Simulation summary

Q: What does LAK on r²SCAN geometries give for an O atom (neighbours Zn at 1.82 Å (which has 3 O), Zn at 1.91 Å (4 O), In at 2.06 Å (5 O); 3.4 Å from the defect) at an O vacancy (charge +1; the missing O was bonded to 1 In and 3 Zn; nearest metals Zn at 1.9 Å, In at 1.9 Å, Zn at 2.3 Å, Zn at 2.5 Å and Zn at 3.5 Å) in a-InGaZnO (In:Ga:Zn = 1:1:2) (remark: a learned potential made the glass; this form is never the stable one in HSE06)?
A: The s-orbital spin population in the atom's PAW sphere is 0.005 electrons and the on-site p spin magnetisation within the PAW radius is 0.081 electrons.